Computed values

Q: What does hybrid DFT (HSE06) give for monoclinic CaO$_{6}$ReSr$_{2}$ [P2$_{1}$/c, monoclinic]?
A: The HSE06 band gap is 0.99 eV.

Q: What does DFT (r2SCAN) give for cubic MnOs$_{2}$Sb [Fm-3m, cubic]?
A: The enthalpy of formation is 0.20 eV atom⁻¹.

Q: What does DFT (r2SCAN) give for tetragonal Fe$_{5}$Si$_{2}$V [P4/mmm, tetragonal]?
A: The total magnetic moment per atom is 0.00 μ_B/atom.

Task: estimate the r2SCAN+U result for hexagonal FeO$_{2}$Rb [P6$_{3}$22, hexagonal].
Answer: enthalpy of formation -1.70 eV atom⁻¹

Task: estimate the hybrid DFT (HSE06) result for Pb2HgF6 [P-62m].
Answer: calculated minimum direct band gap 4.35 eV

Task: estimate the DFT (r2SCAN) result for LiCu2Ga [Fm-3m].
Answer: density 6.87 g/cm³, energy relative to competing phases 6 meV per atom, E$_{coh}$ 3.24 eV atom⁻¹ and density of states at the Fermi energy 0.26 per eV per atom

Q: What does DFT (r2SCAN) give for tetragonal AgLi$_{2}$MnP$_{2}$ [P-4m2, tetragonal]?
A: The density is 4.02 g/cm³, the energy relative to competing phases is 73 meV per atom, the E$_{coh}$ is 3.18 eV atom⁻¹ and the density of states at the Fermi energy is 0.23 per eV per atom.

Task: estimate the DFT (r2SCAN) result for KSnS2 [C2/m].
Answer: calculated bandgap 0.00 eV

Q: What does hybrid DFT (HSE06) give for CsNaSe [P4/nmm]?
A: The calculated bandgap is 3.01 eV.

Task: estimate the DFT (r2SCAN) result for tetragonal B$_{4}$LaNi$_{4}$ [P4$_{2}$/n, tetragonal].
Answer: enthalpy of formation -0.40 eV atom⁻¹

Q: What does DFT (LDA) give for Ni3Ga [Pm-3m] (remark: the magnetic order is undecided)?
A: The highest magnetic moment on any atom is 0.21 μ_B, the volume magnetization μ$_{0M}$ is 0.16 T, the absolute DOS spin polarization at E$_{F}$ is 32 % and the energy change from FM to the most stable non-FM ordering is 2 meV per magnetic atom.
Experimentally, Ni3Ga (Pm-3m) has a saturation moment per atom of 0.029 μB (doped with 0.1 at.% Fe; printed per Fe atom, magnetization).

Q: What does DFT (r2SCAN) give for monoclinic CoF$_{6}$LiPd [C2/m, monoclinic]?
A: The density is 4.61 g/cm³, the energy relative to competing phases is 45 meV per atom and the E$_{coh}$ is 3.87 eV atom⁻¹.

Task: estimate the DFT (PBE) result for orthorhombic TiW$_{3}$Zr$_{2}$ [Cmcm, orthorhombic].
Answer: volume per atom 18.6 Å³ per atom

Q: What does DFT (r2SCAN) give for cubic GdRu$_{2}$Ta [Fm-3m, cubic]?
A: The shear modulus G is 65 GPa and the elastic modulus is 175 GPa.

Task: estimate the r2SCAN+U result for triclinic Al$_{2}$Mn$_{7}$O$_{10}$ [P1, triclinic].
Answer: volume per atom 13.0 Å³ per atom

Q: What does r2SCAN+U give for monoclinic FFeO [P2$_{1}$/c, monoclinic]?
A: The enthalpy of formation is -2.10 eV atom⁻¹.